Simulation summary

Within r2SCAN, cubic dicesium selenide (space group Fm-3m, No. 225) is found to have a cell volume per atom of 50.3 Å^3/atom.
tetragonal Cu2ZnZrSe4 (space group I-42m, No. 121) was studied in r2SCAN, where its cell volume per atom equals 23.1 Å^3/atom.
Within RPA@PBEsol, cubic TiIrCoAl (space group F-43m, No. 216) (remark: doubtful: it includes the strain energy of another functional's geometry) is found to have an E_f of -0.81 eV atom⁻¹.
cubic LiScRhSb (space group F-43m, No. 216) was studied in PBEsol (remark: doubtful), where its static dielectric constant ε0 equals 27.7.
full-Heusler TiFe2Ge (space group Fm-3m) was studied in LDA, where its cell volume per atom equals 11.4 Å^3/atom.
Within r2SCAN, KLuSe2 (space group P-3m1) is found to have a lattice constant a of 4.086 angstrom, a cell parameter along the c axis of 7.807 angstrom, a density ρ of 5.472 g cm⁻³, an average nearest-neighbor distance of 2.954 angstrom, a minimum distance from K to its nearest neighbors of 3.322 angstrom and a longest K–neighbour distance in the first coordination sphere of 3.322 angstrom.
Within r2SCAN, rhombohedral CsK2Au3Bi2 (space group R-3m, No. 166) (constrained to the CsRb2Au3Bi2 lattice) (remark: without LO-TO splitting) is found to have a highest phonon wavenumber at q = 0 (without LO–TO splitting) of 153 cm^-1.
Within r2SCAN, orthorhombic Cu2SnTe3 (space group Imm2, No. 44) ((001) biaxial strain, ε = -0.8%) is found to have a longest Te–neighbour distance in the first coordination sphere of 2.860 angstrom and a strain perpendicular to the (001) plane of 0.947 %.
Within PET-OMAD-S (machine-learned potential), orthorhombic InAuSb2 (space group Cmmm, No. 65) is found to have a cell volume per atom of 25.7 Å^3/atom.
CsAuCl6 (space group R-3) was studied in PBEsol, where its cell volume per atom equals 28.3 Å^3/atom.
VZnAl2 (space group I-4m2) was studied in WC, where its frequency of the lowest Γ-point optical mode (negative values denote imaginary frequencies) equals 188.0 cm^-1.
ZrS3 (space group P21/m) (+2.25% uniaxial strain along [100], other dimensions held) was studied in GFN1-xTB (tight binding) (remark: doubtful: it relaxed to a cell whose proportions differ from the given one's by over 8%), where its E_strain equals 2.864 meV atom⁻¹ and its longitudinal stress in uniaxial tension (+) or compression (−) equals 2.001 GPa.